Simulation summary

Within r²SCAN, cubic aluminum antimonide (F-43m) (tensile loading in the [100] direction, uniaxial stress state) is found to have a separation of the aluminum–antimony neighbours most extended by the load at 12.5% applied tensile strain of 2.736 Å, a separation of the aluminum–antimony neighbours most extended by the load at 15% applied tensile strain of 2.754 Å, a separation of the aluminum–antimony neighbours most extended by the load at 17.5% applied tensile strain of 2.773 Å, a separation of the aluminum–antimony neighbours most extended by the load at 20% applied tensile strain of 2.794 Å, a separation of the aluminum–antimony neighbours most extended by the load at 22.5% applied tensile strain of 2.815 Å and a separation of the aluminum–antimony neighbours most extended by the load at 25% applied tensile strain of 2.837 Å.